First-principles data

Q: What does PBE give for N substituting for O (next to 2 Ge and 1 Ti) in TiGeO4 [Cmmm] (25% N)?
A: The net μ_spin per cell is 1 μB and the maximum site-projected spin moment is 0.586 μB.

Q: What does LDA give for a neutral gallium-on-aluminum antisite defect (Ga_Al) in GaAlCu₂Se₄ [I4̄, No. 82] (pure-element reservoirs, 40-atom supercell) (remark: doubtful: it includes the strain energy of another functional's geometry)?
A: The defect formation enthalpy ΔH_f is 0.62 eV.

Q: What does r²SCAN give for Sn₃Pb₃S₅Se [Cm, No. 8]?
A: The calculated width of the largest electronic gap close to E_F is 0.701 eV and the calculated HOMO-LUMO energy gap ΔE_HL is 0.701 eV.

Q: What does rev-vdW-DF2 give for a (111) slab of metallic rhodium (Rh) (8.8 Å thick layer)?
A: The calculated bandgap energy is 0.00 eV.
Experimentally, bulk Rh (Fm-3m) has a band gap of 0 eV (a metal, no gap).